DFT results

AM05 predicts that a (10-10) slab of TaCrAlC (P6_3mc, No. 186) (7.7 Å film) has a magnetic moment of 0.3 μB/atom.

HSE06 hybrid DFT gives Mg3ScNi4 (P4/mmm, No. 123) a density of states within about 0.2 eV of the Fermi level of 0.402 states/eV per atom.

rVV10 predicts that a sheet of HfTeSe4 (C2/m) (2 layers) has an electron affinity of 4.9 eV.

r²SCAN+rVV10 gives 1T-TaS2 a lattice constant a of 3.366 Å and a lattice constant c of 5.951 Å. In the lab, it shows a = 3.36, c = 5.9 Å (1T, 298 K, powder X-ray diffraction).

HSE06 hybrid DFT predicts that Ni2Pd4AgBi (P4/mmm, No. 123) has a density of states within about 0.4 eV of the Fermi level of 0.277 states/eV per atom, a spin polarisation near the Fermi level of -2.13 %, a largest spin moment on one atom of 1.006 μB and an energy of mixing from Pd6AgBi and Ni6AgBi in the P4/mmm structure of -125.7 meV/atom.

vdW-DF-cx predicts that CaNiSiGe2 (I4mm, No. 107) has a density of states within about 0.2 eV of the Fermi level of 0.326 states/eV per atom.

r2SCAN meta-GGA predicts that the (100) surface of Ga3NP2 (I-4m2) (7.3 Å film) has an electron affinity of 4.4 eV.

GGA-PBEsol gives V8Ni (I4/mmm, No. 139) a bulk modulus of 204 GPa.